Within r2SCAN+rVV10, Mg2ScTaO6 in R3 (+1.5% biaxial strain in the (0001) plane, other dimensions held) is found to have a theoretical bandgap of 4.91 eV.

Within r2SCAN, the Ti-Ag-Al compound Ti2AgAl3 in P3m1 is found to have a mean atomic volume of 16.7 Å3/atom.